Computed values

## tetragonal Hf3Zn2Ga (P4/mmm)
PET-OMat-S (machine-learned potential) results
C44: 72.48 GPa
VRH Poisson's ratio: 0.327
v_L (polycrystal): 3.812 km s⁻¹
polycrystalline transverse sound velocity: 1.933 km s⁻¹
Θ_D (elastic): 245.3 K

## orthorhombic Sn4GeSi3 (Pmm2)
r2SCAN results
V/N: 27.5 A^3/atom

## SnSiC (P-3m1)
PBEsol results
V/N: 17.7 A^3/atom

## tetragonal NbCr7 (I4/mmm)
HSE06 results
remark: without LO-TO splitting
highest-frequency Γ mode without LO–TO splitting: 366 1/cm

## GdLiO2 (R-3m)
PBEsol results
m_h* (harmonic average over directions): 1.250 m_0
G_H: 20.52 GPa
aggregate Young's modulus Y (VRH): 57.57 GPa
C11: 181.7 GPa
C12: 59.04 GPa
C13: 50.18 GPa

## triclinic Ba2SnPb3O6 (P1)
HSE06 results
remark: doubtful: it includes the strain energy of another functional's geometry
BaSn2O3–BaPb2O3 mixing energy (C2/c endmembers as reference): -5.455 meV per atom

## rhombohedral GaAl4Sb3As2 (R3m)
MN12-SX results
theoretical direct band gap: 0.561 eV

## hexagonal PdCu2Sn2 (P-6m2)
SOGGA results
average DOS within approximately ±0.2 eV of the Fermi level: 0.268 states/eV per atom